Computed values

Q: What does LDA give for Sn3S5Se (space group P3m1)?
A: The average electron effective mass is 0.31 m_e.

Q: What does PBE give for orthorhombic ZnGeN2 (+1.5% shear strain between [001] and [010])?
A: The average electron effective mass is 0.19 m_e.

Task: estimate the LDA+U result for Sr2TiSnO6 (space group Amm2).
Answer: average electron effective mass 0.45 m_e

Q: What does PBE give for Cd5S4Se (space group R3m)?
A: The average electron effective mass is 0.10 m_e.

Q: What does PBE give for a sheet of Mo2SSe3?
A: The average electron effective mass is 0.51 m_e.

Task: estimate the PBEsol result for InAlO3 (space group R3) (+2.25% biaxial strain in the (0001) plane).
Answer: average electron effective mass 0.25 m_e

Task: estimate the PBE result for ordered Cs0.6Rb0.4Br0.4I0.6 (space group I4/mmm) (+2.4% uniaxial strain along [001]).
Answer: average electron effective mass 0.35 m_e

Q: What does GLLB-SC give for Pb3HfZrTiO9 (space group P3m1) (+1% biaxial strain in the (0001) plane)?
A: The average electron effective mass is 0.57 m_e.

Task: estimate the RPBE result for TaNbO5 (space group Pmc21) (+3% biaxial strain in the (010) plane) (remark: doubtful).
Answer: average electron effective mass 1.04 m_e

Q: What does PBE give for ordered AlP0.25As0.75 (space group Amm2)?
A: The average electron effective mass is 0.31 m_e.

Q: What does PW91 give for ordered Sn0.25Ge0.25Si0.5O2 (space group P1) (-2.4% biaxial strain in the (001) plane)?
A: The average electron effective mass is 0.60 m_e.

Q: What does TPSS give for CdSnO3 (space group C2/m) (+2.4% uniaxial strain along [010], other dimensions held)?
A: The average electron effective mass is 0.19 m_e.